DFT results

Compound, Space group, Method, Result
Lu6RuO12, "R-3, no. 148", r²SCAN, Lu RMS displacement per axis at 298 K 0.067 Å; Ru RMS displacement per axis at 298 K 0.055 Å; O RMS displacement per axis at 298 K 0.079 Å
D024 TiNi3, -, r²SCAN, Ti RMS displacement per axis at 298 K 0.065 Å; Ni RMS displacement per axis at 298 K 0.064 Å
alpha-ZrW2O8, -, r²SCAN, Zr RMS displacement per axis at 298 K 0.083 Å; W RMS displacement per axis at 298 K 0.092 Å; O RMS displacement per axis at 298 K 0.147 Å
Ca2MnTiO6, "P21/c, no. 14", r²SCAN+U, Ca RMS displacement per axis at 298 K 0.079 Å; Mn RMS displacement per axis at 298 K 0.051 Å; Ti RMS displacement per axis at 298 K 0.059 Å; O RMS displacement per axis at 298 K 0.075 Å
LuY15O24, C2, r²SCAN, Lu RMS displacement per axis at 298 K 0.061 Å; Y RMS displacement per axis at 298 K 0.063 Å; O RMS displacement per axis at 298 K 0.075 Å
Sr2Ti6O13, "C2/m, no. 12", r²SCAN+U, Sr RMS displacement per axis at 298 K 0.115 Å; Ti RMS displacement per axis at 298 K 0.066 Å; O RMS displacement per axis at 298 K 0.088 Å
Y3NiAl3Ge2, "P-62m, no. 189", r²SCAN, Y RMS displacement per axis at 298 K 0.073 Å; Ni RMS displacement per axis at 298 K 0.086 Å; Al RMS displacement per axis at 298 K 0.083 Å; Ge RMS displacement per axis at 298 K 0.076 Å
Na2CaV4O12, "P4/nbm, no. 125", r²SCAN, Na RMS displacement per axis at 298 K 0.130 Å; Ca RMS displacement per axis at 298 K 0.091 Å; V RMS displacement per axis at 298 K 0.085 Å; O RMS displacement per axis at 298 K 0.110 Å
SrLaAgSe3, Pnma, r²SCAN+rVV10, Ag RMS displacement per axis at 298 K 0.123 Å; Sr RMS displacement per axis at 298 K 0.116 Å; La RMS displacement per axis at 298 K 0.094 Å; Se RMS displacement per axis at 298 K 0.102 Å
BaInCrF6, P3m1, r²SCAN+U, Ba RMS displacement per axis at 298 K 0.115 Å; In RMS displacement per axis at 298 K 0.145 Å; Cr RMS displacement per axis at 298 K 0.094 Å; F RMS displacement per axis at 298 K 0.136 Å
monoclinic Ba2CoSi2O7, -, r²SCAN+U, Ba RMS displacement per axis at 298 K 0.089 Å; Co RMS displacement per axis at 298 K 0.086 Å; Si RMS displacement per axis at 298 K 0.077 Å; O RMS displacement per axis at 298 K 0.100 Å
LaCuTe2, "P2/m, no. 10", r²SCAN+rVV10, La RMS displacement per axis at 298 K 0.098 Å; Cu RMS displacement per axis at 298 K 0.128 Å; Te RMS displacement per axis at 298 K 0.103 Å
K4GeO4, "P-1, no. 2", r²SCAN, K RMS displacement per axis at 298 K 0.143 Å; Ge RMS displacement per axis at 298 K 0.103 Å; O RMS displacement per axis at 298 K 0.137 Å
MgGaVO4, "P4122, no. 91", r²SCAN+U, Mg RMS displacement per axis at 298 K 0.067 Å; Ga RMS displacement per axis at 298 K 0.058 Å; V RMS displacement per axis at 298 K 0.056 Å; O RMS displacement per axis at 298 K 0.066 Å
olivine-type Mg2SnS4, -, r²SCAN, Mg RMS displacement per axis at 298 K 0.111 Å; Sn RMS displacement per axis at 298 K 0.093 Å; S RMS displacement per axis at 298 K 0.098 Å